At the ωB97X-D3(BJ) level, gas-phase ligand exchange between RuH2F3 and SiH4 to form RuH3F2 and SiH3F shows a length of the new ruthenium–hydrogen bond in the first reaction product of 1.57 angstrom, a Mayer bond order of the new Ru-H bond in the first product of 0.68, a partial atomic charge (Hirshfeld) on Ru in product 1 of 0.59 e, a distance between the newly bonded Si and F atoms in the second product of 1.61 angstrom, a Mayer bond index for the Si-F bond formed in the second product of 1.06 and a Hirshfeld charge of the silicon atom in the second product of 0.43 e.